- S substituting for Ti at the coincidence interface of C54 TiSi2(001) with two sheets of graphene, one solute atom per 0.59 nm², matched at 1:4 surface cells, rotated by 0.1°, graphene strained by -2.8% and -3.4%, with a the shortest axis and c the longest: RPBE+D4 (remark: not checked against measurements; an idealized interface, with no sites tried inside the graphene; the solute relaxes over 1 Å off that site) segregation energy from a substitutional site in bulk TiSi2 (negative if bound) (most stable site) -3.96 eV
- gas-phase dissociative electron attachment e⁻ + tBuSH → StBu⁻ + H, parent molecule: tert-butanethiol: PBE0-D3(BJ)//ωB97X-D3(BJ) (remark: not checked against measurements) thermochemical threshold energy at 0 K 1.68 eV
- amorphous In-Ga-Zn oxide (In:Ga:Zn = 1:1:2), Zn atom (neighbours O at 1.89, 1.92 and 1.94 Å; H at 1.75 Å; nearest metal Ga at 2.92 Å; 1.75 Å from the defect) at an O vacancy holding one H (charge +1; as H on metal; the missing O was bonded to 2 In and 2 Zn; nearest metals Zn at 1.9 Å, In at 2.1 Å, In at 2.5 Å, Zn at 3.0 Å and Ga at 3.4 Å): HSE06 on r²SCAN geometries (remark: such values missed their lab check; a learned potential made the glass) quadrupole coupling C_Q of ⁶⁷Zn 19.7 MHz, field-gradient asymmetry η 0.51
- a-SiO2 with OH coverage of 4.1 nm⁻², O atom (in a molecule with no bond to the surface; bonded to H and C; donating an H bond to O) of intact adsorbed acetylacetone (enol), θ = 0.69 nm⁻²: r²SCAN ΔSCF on r²SCAN+rVV10 geometries (remark: not checked against measurements; one small patch, and a learned potential made the glass; the surface is metastable, as it has a lower form) core-level O 1s binding-energy shift (relative to O bonded to H and C in gaseous Hacac) 0.11 eV, initial-state part of the O 1s shift (relative to O bonded to H and C in gaseous Hacac) 0.92 eV, final-state (screening) part of the O 1s shift (relative to O bonded to H and C in gaseous Hacac) -0.81 eV
- unsupported 6-cation-layer (010) slab cleaved from ferroelectric o-HfO2 (Pca21), polar axis along c, 2 HF adsorbed on each surface per 26 Å² cell: LDA on r²SCAN+rVV10 geometries (remark: not checked against measurements; sensitive to the arrangement of H) magnitude of the difference between its faces' vacuum levels 0.00 eV
- amorphous Si3N4 with 4.3 NH2 and 4.3 NH per nm², reaction [C2H3O2]* + WCl5 → Cl* + [C2H3O2]WCl4 at a full inhibitor layer of acetic acid (bound by AcOH + NH2* → C2H3O2* + NH3; 4.3 per nm²), 1.16 nm² cell, gas at 10 Pa: transition-state theory on optB88-vdW//r²SCAN+rVV10 (remark: not checked against measurements; its edge-sharing tetrahedra may be unusually reactive; one patch of a glass that a learned potential made; the slab has a lower form; with estimated vibrations) log10 of the net rate per site in s⁻¹, ignoring competing reactions (250 °C) -2.7, log10 of the net rate per site in s⁻¹, ignoring competing reactions (400 °C) -2.2, log10 of the net rate per site in s⁻¹, ignoring competing reactions (550 °C) -1.9
- non-crystalline InGaZnO4 formed by cooling at 3 kelvin per picosecond, O atom (bonded to 2 In and 1 Zn at 2.06 to 2.11 Å), pristine structure from quench run 1: r²SCAN with semicore states (remark: such values missed their lab check; a learned potential made the glass) quadrupole coupling C_Q of ¹⁷O 5.74 MHz
- gaseous IrO2Cl⁺, doublet, cation of: chlorodioxoiridium: ωB97X-D3(BJ) harmonic wavenumber (mode 1 of 6 in ascending order) 153 cm-1, harmonic wavenumber (mode 2 of 6 in ascending order) 176 cm-1, harmonic wavenumber (mode 3 of 6 in ascending order) 295 cm-1, harmonic wavenumber (mode 4 of 6 in ascending order) 496 cm-1, harmonic wavenumber (mode 5 of 6 in ascending order) 960 cm-1, harmonic wavenumber (mode 6 of 6 in ascending order) 1122 cm-1
- amorphous ternary oxide containing indium and zinc in a mole ratio of 1 to 5, Zn atom (bonded to 4 O; 3.50 Å from the defect) at an O vacancy (charge 0; the missing O was bonded to 4 Zn; nearest metals Zn at 1.7 Å, Zn at 1.9 Å, Zn at 2.1 Å, Zn at 2.8 Å and Zn at 2.9 Å): HSE06 on r²SCAN geometries (remark: such values missed their lab check; a learned potential made the glass; it may ionize in a larger cell) quadrupole coupling C_Q of ⁶⁷Zn -21.4 MHz
- wurtzite AlN in P63mc, As on Al's site, charge -1, spin 1/2, about Cs symmetry, nucleus: Al with 4 N at 1.89 to 1.90 Å, 2.81 Å from the atom with the most spin, mean of 2 alike: HSE06 (remark: this charge is never the stable one) quadrupole coupling eQVzz/h of ²⁷Al -1.68 MHz, field-gradient asymmetry η 0.88, net spin on the atom (in its Voronoi cell) 0.039 electrons, net p spin on the atom (in its PAW sphere) 0.003 electrons, net d spin on the atom (in its PAW sphere) 0.007 electrons
- homogeneous gas-phase silylation step Ga(C2H5)3 + Si2H6 → Ga(C2H5)2(SiH3) + SiH3CH2CH3: transition-state theory with Eckart tunneling on PW6B95-D3(BJ)//ωB97X-D3(BJ) (remark: not checked against measurements) log10 of the rate constant in cm³ molecule⁻¹ s⁻¹ (100 °C, high-pressure limit) -32.0, log10 of the rate constant in cm³ molecule⁻¹ s⁻¹ (200 °C, high-pressure limit) -28.5, log10 of the rate constant in cm³ molecule⁻¹ s⁻¹ (300 °C, high-pressure limit) -26.1, log10 of the rate constant in cm³ molecule⁻¹ s⁻¹ (400 °C, high-pressure limit) -24.5
- zinc-blende GaP in F-43m, O on P's site next to Zn on Ga's site, net spin 0 μB at charge 0 and 1 μB at charge -1: HISS (remark: one charge is never the lowest (negative U); one vibration describes it poorly; from an extrapolated curve; such barriers missed their lab check, and real ones can be far lower) classical capture barrier from the configuration-coordinate curves (electron capture at charge 0) 0.01 eV
- gaseous ZnF2, name: zinc difluoride: ωB97M-V//ωB97X-D3(BJ) change in the cation's energy on relaxing from the neutral's geometry 0.01 eV, change in the anion's energy on relaxing from the neutral's geometry -0.64 eV
- gaseous AlH2(NMe3), name: dihydrido(trimethylamine)aluminium: ωB97M-V//ωB97X-D3(BJ) change in the cation's energy on relaxing from the neutral's geometry -0.92 eV
- C in place of one Ti atom in the top plane of the Si/Ti-terminated C54-TiSi2(131) surface, unit cell with a < b < c, C leaves the site during geometry optimization: rev-vdW-DF2 (remark: this method missed its lab check on pure metals; metastable, as the impurity lies lower away from the site) substitution energy (C taken from gaseous CH4 minus 2 H2, Ti returned to solid Ti) 4.01 eV, segregation energy (from the like site 4.6 Å deep, negative if this site is favored) -2.17 eV
- bare α-Al2O3(0001), recoil ejection of Al from the surface, outward normal impulse on the aluminum atom, bound to the surface via 6 oxygen neighbors and recessed 1.01 Å from the highest atom, recoil energy 25.2 eV, one trajectory in a 1.37 nm² cell at 0 K: r²SCAN molecular dynamics magnetic moment within the Al's atomic spheres (at 4.08 fs) 0.00 μB, magnetic moment within the Al's atomic spheres (at 8.41 fs) 0.00 μB, magnetic moment within the Al's atomic spheres (at 12.19 fs) 0.00 μB, magnetic moment within the Al's atomic spheres (at 17 fs) 0.13 μB, magnetic moment within the Al's atomic spheres (at 21.4 fs) 0.24 μB, magnetic moment within the Al's atomic spheres (at 27.4 fs) 0.10 μB
- surface reaction C2H5(a) → CH3(a) + CH2(a) on Si-terminated MnP-structured RhSi(011) (axes b < a < c): RPBE//rev-vdW-DF2 activation barrier from the adsorbed reactant 2.40 eV
- SiO2 on the polar faces of 4H-SiC, added C atom (bonded to 4 Si at 1.80 to 1.93 Å; 5.9 Å into the 4H-SiC from the interface at the C face (000-1) of 4H-SiC) at interstitial C (charge -2; 5.9 Å into the 4H-SiC from the interface at the C face (000-1) of 4H-SiC) in a stack: HSE06 ΔSCF (remark: atoms' shifts narrowly missed their lab check; one small model of the interface; includes a wider rearrangement of the stack; atoms move off their sites) core-level C 1s binding-energy shift (relative to the mean line inside the 4H-SiC without the defect) -1.52 eV
- a shorted capacitor of polar (Pca21) HfO2 (001) between Si-ended MoSi2(001) electrodes, 8 cation planes thick, tetragonal MoSi2 strained to fit the film, abrupt single-domain model, polarization counted from cubic fluorite: HSE06 band edges on the r²SCAN+rVV10 line-up (remark: this method missed its lab check) electron barrier (interface that the polarization points away from) 2.34 eV, electron barrier (interface that the polarization points toward) 3.01 eV, hole barrier (interface that the polarization points away from) 3.87 eV, hole barrier (interface that the polarization points toward) 3.19 eV
- loss of one Cl atom from adsorbed Ti(NH2)Cl3 to the N/Ti-terminated TiN(100) surface, leaving Ti(NH2)Cl2* and Cl*: r²SCAN+rVV10//rev-vdW-DF2 (remark: this method puts whole depositions too far uphill) reaction energy (each species adsorbed separately) 1.12 eV
- oxidation of the Si-Si bond in the silicon cluster model Si(SiH3)F2-SiH3 by H2O2 in aqueous solution, 3 additional explicit water molecules, 1 M etchant, stepwise oxidation: r²SCAN-D4/SMD//B3LYP-D4 (remark: this method missed its lab check) Gibbs energy barrier at 25 °C (largest rise from the reactants or any minimum reached first) 26.1 kJ/mol, log10 of the Eyring rate per bond in s⁻¹ (25 °C, 1 mol/L of etchant) 8.2
- Ru(0001) slab with H adatoms in threefold fcc sites at full monolayer coverage, C atom (in C7H20NSi, which has no bond to the surface; bonded to 3 H and Si; C-Si 1.85 Å; one of 2 alike) of reacted SiMe3(NEt2) (turned into C7H20NSi (with H from the slab, with no bond to the surface)), θ = 0.99 nm⁻²: r²SCAN+rVV10 (remark: other products may be lower) bond length C-H 1.09 Å, height above the adsorbate-free surface's top heavy atom 3.9 Å
- Si36F8O68 model of FSG (SiOF) containing 7 atom % F, reaction Si-O + H2O → Si-OH + H-O of one molecule with one Si-O bond, at the saddle point for breaking a typical 1.63 Å bond between the Si under attack (4 O neighbors) and the leaving O (2 Si neighbors, bond angle 130°): r²SCAN+rVV10 (remark: the glass is a bond-switching model) Bader charge of the attacked Si 3.26 e, Bader charge of the leaving O -1.53 e, Bader charge of the molecule's O -1.42 e, Bader charge of the transferred H 0.64 e
- Mo(110) with one threefold-site O atom per two top-layer Mo atoms (2×1 periodicity), C atom (bonded to H, O and 2 C) of intact adsorbed iPrOH, θ = 0.89 nm⁻²: PBEsol ΔSCF on r²SCAN+rVV10 geometries core-level C 1s binding energy (from the Fermi level, calibrated to one measured line) 286.76 eV
- CH3CH(CH3)NCCH2* on Ni/Si-terminated NiSi(111): detailed balance with unit sticking on optB88-vdW//rev-vdW-DF2 (remark: the same calculation in rev-vdW-DF2 missed its lab check on binding energies) log10 of the desorption rate constant in s⁻¹ (200 °C) -8.2, log10 of the desorption rate constant in s⁻¹ (300 °C) -3.3, log10 of the desorption rate constant in s⁻¹ (400 °C) 0.0
- Li in Fm-3m, #225, after r2SCAN structural relaxation: HSE06 mean Fermi velocity 10.1 ×10⁵ m/s
- Rh in Fm-3m, #225, free-standing 0.66 nm thick (111) film, 3 layers of atoms, upper face decorated with ordered nitrogen adatoms (8 nm⁻²), J ∥ [10-1], T = 300 K: PBEsol on rescaled r²SCAN geometries (remark: not checked against measurements; functionals differ widely on its moments) ballistic conductance per width (Fermi level shifted by -0.2 eV) 12.4 G₀/nm, ballistic conductance per width (Fermi level shifted by -0.1 eV) 12.1 G₀/nm, ballistic conductance per width (Fermi level shifted by +0.1 eV) 10.8 G₀/nm, ballistic conductance per width (Fermi level shifted by +0.2 eV) 11.0 G₀/nm
- CoCp(CO)2 adsorbed on Si0.5Ge0.5(100)-(2×1), with one H on each dimer atom, molecularly adsorbed at 0.82 per nm²: rev-vdW-DF2//r²SCAN+rVV10 (remark: not checked against measurements; one random arrangement of the alloy) adsorption energy (negative if bound) -0.39 eV
- GaN (wurtzite), Mg content 12.5% and Ti content 12.5% of cation sites, single-domain, fully relaxed Ga36Mg6Ti6N48 supercell, one special quasi-random structure: r2SCAN (remark: not checked against measurements) piezoelectric constant e33 1.03 C/m², piezoelectric constant e31 -0.41 C/m², piezoelectric constant e15 -0.22 C/m², piezoelectric constant e31,f of a clamped film -0.76 C/m²
- reaction SiF2N(CH3)2* → N(CH3)2* + SiF2* on Si-terminated IrSi(011) (axes b < a < c): rev-vdW-DF2 (remark: not checked against measurements) reaction energy (each species adsorbed separately) 0.38 eV
- structural model 2 of SiO2 on (001)-oriented Si, O atom (bonded to 2 Si at 1.62 to 1.64 Å with an angle of 139°; 3.2 Å from the defect's centre; 1.6 Å into the amorphous SiO2 from the interface) at a Si dangling bond (backed by three Si, a centre of the Pb family) (charge -1; 1.2 Å into the Si from the interface) in a stack: HSE06 ΔSCF (remark: atoms' shifts narrowly missed their lab check; one small model of the interface) core-level O 1s binding-energy shift (relative to the mean line inside the amorphous SiO2 without the defect) -1.41 eV
- W-substituted β-Ga2O3 (C2/m, W on Ga sites, W/(W+Ga) = 8.33 at.%, 3.2×10²¹ cm⁻³), charge-neutral periodic doping, site bonded to 6 oxygen atoms, cell fixed to the undoped r2SCAN lattice, dopant site symmetry m, no spin-orbit interaction: TASK on r²SCAN geometries (remark: the same calculation in HSE06 missed its lab check; other states lie between the host-like edges) calculated change in the band gap on doping (between the host-like band edges) 0.289 eV